Computed values

1. BaSrHf2O6 [R3, no. 146], at 5 GPa: r²SCAN computed VBM–CBM gap 5.20 eV